Simulation summary

Formula; System; Method; Remark; Result
bare (110) face of molybdenum; inhibitor layer of HCOOH (bound by HCOOH → CHO2* + ½ H2), 1.54 nm² cell; rev-vdW-DF2//r²SCAN+rVV10; r2SCAN+rVV10 missed its lab check on layers' densities and losses; ΔE_rxn per added molecule, 5.2 → 6.5 nm⁻² -1.92 eV
Cu(100) (clean surface); ordered monolayer of the phosphonic acid C6H7O3P (R-PO(OH)2 → RPO3* + H2, R = phenyl); BEEF-vdW on rev-vdW-DF2 geometries; "not checked against measurements; a small difference, which magnifies errors"; "grafting energy per additional molecule between grafting densities of 3.94 and 4.51 nm⁻² (negative = favourable) 1.9 eV; grafting energy per additional molecule between grafting densities of 4.51 and 5.26 nm⁻² (negative = favourable) 5.8 eV"